Simulation summary

Crystal; Functional; Remark; Result
840 °C-grown Ge with 10^20.28/cm³ Ga doping; HSE (25% exact exchange in Si, 33% in Ge); -; acceptor level 0.00983 eV
crystal of GeO₂ with indium doping of 10^15 per cm³, thermally annealed at 1000 °C following 1200 °C growth at anion share 1 under hydrogen at 10^0 bar; HSE (33% exact exchange) with charged-cell correction; hydrogen from H2 or its compound with the anion, whichever gives it the lower chemical potential; acceptor level 0.609 eV
c-GaN with 24% c-AlN (cubic phase, Mg doping level 10^16/cm³, T_growth = 920 °C, anion share = 1); VASP (PBEsol with hybrid band edges); -; acceptor level 0.203 eV
cubic GaN, doped with 10^16 cm⁻³ Mg, grown at 1100 °C with anion share 1 and 10^0 bar of hydrogen, annealed at 1000 °C; HSE (33% exact exchange); hydrogen from H2 or its compound with the anion, whichever gives it the lower chemical potential; acceptor level 0.351 eV
GaAs doped to 10^20.7 cm⁻³ with cadmium and grown at 1000 °C with the anion chemical potential a fraction 0.82 of the way from the anion-poor to the anion-rich limit; HSE (33% exact exchange) with charged-cell correction; -; acceptor level 0.0342 eV
ZnO, doped with 10^18 cm⁻³ Li, grown at 700 °C with anion share 0.8; VASP (PBEsol); -; acceptor level 0.234 eV
Cu₂O doped to 10^18 cm⁻³ with sodium and grown at 750 °C with the anion chemical potential a fraction 0.8 of the way from the anion-poor to the anion-rich limit; VASP (PBEsol with hybrid band edges); -; "acceptor level 0.145 eV; log10 of the compensating charge per cm³ 18.73"
CuScO2, doped with 10^20.07 cm⁻³ Mg, grown at 1100 °C with anion share 0.53 and copper share 1 and 10^−2 bar of hydrogen, annealed at 775 °C; HSE06 with PBEsol spin-orbit and vibrational shifts; hydrogen from H2 or its compound with the anion, whichever gives it the lower chemical potential; acceptor level 0.256 eV
SnSe, doped with 10^19.95 cm⁻³ Na, grown at 500 °C with anion share 0.98; HSE (33% exact exchange); -; acceptor level 0.00300 eV
crystal of AlN with magnesium doping of 10^17.9 per cm³, thermally annealed at 650 °C following 650 °C growth at anion share 1 under hydrogen at 10^0 bar; VASP (PBEsol with hybrid band edges); hydrogen from H2 or its compound with the anion, whichever gives it the lower chemical potential; acceptor level 1.22 eV
GaAs doped to 10^18.85 cm⁻³ with beryllium and grown at 900 °C with the anion chemical potential a fraction 0.54 of the way from the anion-poor to the anion-rich limit; HSE (33% exact exchange) with PBEsol spin-orbit shift; -; acceptor level 0.0205 eV
lithium-doped CuGaSe₂ with a dopant concentration of 10^18.5 cm⁻³, annealed at 350 °C after growth at 370 °C, an anion share of 1, a copper share of 0.76 and a hydrogen partial pressure of 10^−2 bar; our DFT code (r2SCAN); -; "acceptor level 0.0408 eV; log10 of the compensating charge per cm³ 17.48; supersaturation -0.395 eV"
CuInSe2, doped with 10^19 cm⁻³ Mg, grown at 850 °C with anion share 1 and copper share 1; our DFT code (r2SCAN); -; acceptor level 0.0386 eV
CdTe doped to 10^16.8 cm⁻³ with arsenic and grown at 1000 °C with the anion chemical potential a fraction 0.27 of the way from the anion-poor to the anion-rich limit; HSE (33% exact exchange) with PBEsol spin-orbit shift; -; acceptor level 0.0821 eV
SnS doped to 10^19.11 cm⁻³ with sodium and grown at 390 °C with the anion chemical potential a fraction 1 of the way from the anion-poor to the anion-rich limit; HSE (33% exact exchange) with charged-cell correction; -; acceptor level 0.00140 eV
GaAs doped to 10^19.7 cm⁻³ with zinc and grown at 1000 °C with the anion chemical potential a fraction 0.65 of the way from the anion-poor to the anion-rich limit; HSE (33% exact exchange) with charged-cell correction; -; acceptor level 0.0236 eV
4H-SiC with aluminum doping of 10^19.55 cm⁻³ for a growth temperature of 1700 °C and an anion share of 1; HSE06 with charged-cell correction; -; acceptor level 0.213 eV
ZnTe doped to 10^19 cm⁻³ with lithium and grown at 1000 °C with the anion chemical potential a fraction 1 of the way from the anion-poor to the anion-rich limit; HSE (33% exact exchange) with PBEsol spin-orbit shift; -; acceptor level 0.0447 eV
CuI grown in a hydrogen ambient (10^0 bar, 210 °C, anion share 0.8) with Li at a doping level of 10^15.5 cm⁻³; HSE (33% exact exchange) with PBEsol spin-orbit and vibrational edge shifts; hydrogen from H2 or its compound with the anion, whichever gives it the lower chemical potential; acceptor level 0.150 eV
GaN, doped with 10^16.65 cm⁻³ C, grown at 1050 °C with anion share 1; VASP (PBEsol); -; acceptor level 0.379 eV
aluminum-doped 4H-SiC with a doping concentration of 10^19.3 cm⁻³, grown at 2175 °C, an anion share of 1 and a hydrogen pressure of 10^−1 bar; HSE06 with charged-cell correction; hydrogen from H2 or its compound with the anion, whichever gives it the lower chemical potential; acceptor level 0.213 eV
WS₂ doped to 10^18.35 cm⁻³ with tantalum and grown at 700 °C with the anion chemical potential a fraction 0.1 of the way from the anion-poor to the anion-rich limit; HSE06 with charged-cell correction; -; acceptor level 0.189 eV
CuGaO₂ doped to 10^19.7 cm⁻³ with magnesium and prepared at a growth temperature of 650 °C, a copper share of 1 and an anion share of 0.6; HSE06 with PBEsol spin-orbit and vibrational shifts; -; acceptor level 0.452 eV
SnO, doped with 10^17 cm⁻³ Na, grown at 300 °C with anion share 1; VASP (PBEsol with hybrid band edges); -; acceptor level 0.0606 eV